At the VASP (r2SCAN) level, InP doped with cadmium to 5×10¹⁶ cm⁻³ and strained by +0.52% (remark: the next with an even envelope) shows a ΔE to the next level of 24.4 meV. According to effective-mass theory with HSE06 parameters and dopant level, GaP doped with magnesium to 1.2×10¹⁶ cm⁻³ and strained by +0.44% (remark: the next with an even envelope) has a ΔE to the next level of 25.4 meV. At the VASP (PBEsol) level, Be-doped InP (1.5×10¹⁴ cm⁻³) under +0.6% strain (remark: the next with an even envelope) shows a ΔE to the next level of 22.6 meV. According to VASP (r2SCAN), InP:C (N_C = 1×10¹⁵ cm⁻³, ε = +0.5%) (remark: the next with an even envelope) has a ΔE to the next level of 23.2 meV. According to VASP (r2SCAN), GaAs:Zn (N_Zn = 1.1×10¹⁵ cm⁻³, ε = +0.27%) (remark: the next with an even envelope) has a ΔE to the next level of 11.0 meV. According to VASP (PBEsol), InP doped with magnesium to 5×10¹⁶ cm⁻³ and strained by +0.4% (remark: the next with an even envelope) has a ΔE to the next level of 15.8 meV. At the effective-mass theory with HSE06 parameters and dopant level level, strained Si (ε = +0.3%) doped to N_Ga = 3 × 10¹³ cm⁻³ (remark: the next with an even envelope) shows a ΔE to the next level of 21.7 meV. At the effective-mass theory with HSE06 parameters and dopant level level, Si doped with 6×10¹⁴ cm⁻³ As under +0.1% strain (remark: the next with an even envelope) shows a ΔE to the next level of 6.02 meV. At the VASP (PBEsol) level, GaAs doped with silicon to 5×10¹⁶ cm⁻³ and strained by +0.3% (remark: the next with an even envelope) shows a ΔE to the next level of 9.90 meV. At the VASP (r2SCAN) level, strained GaAs:Ge with N_Ge = 1×10¹³ cm⁻³ and ε = +0.44% (remark: the next with an even envelope) shows a ΔE to the next level of 17.9 meV. At the VASP (PBEsol) level, −0.08%-strained Si containing 5×10¹⁶ Bi atoms/cm³ (remark: the next with an even envelope) shows a ΔE to the next level of 18.2 meV. At the effective-mass theory with HSE06 parameters and dopant level level, cadmium-doped GaP (doping level 1×10¹⁷/cm³, strain +0.45%) (remark: the next with an even envelope) shows a ΔE to the next level of 25.9 meV. At the VASP (r2SCAN) level, InP:Zn (N_Zn = 1.1×10¹⁵ cm⁻³, ε = +0.51%) (remark: the next with an even envelope) shows a ΔE to the next level of 23.7 meV. According to effective-mass theory with HSE06 parameters and dopant level, strained GaP:Be with N_Be = 2×10¹³ cm⁻³ and ε = +0.55% (remark: the next with an even envelope) has a ΔE to the next level of 31.6 meV. According to effective-mass theory with HSE06 parameters and dopant level, strained Si (ε = +0.4%) doped to N_Al = 2 × 10¹³ cm⁻³ (remark: the next with an even envelope) has a ΔE to the next level of 29.3 meV. At the VASP (PBEsol) level, germanium-doped InP (doping level 1×10¹⁷/cm³, strain +0.32%) (remark: the next with an even envelope) shows a ΔE to the next level of 13.5 meV.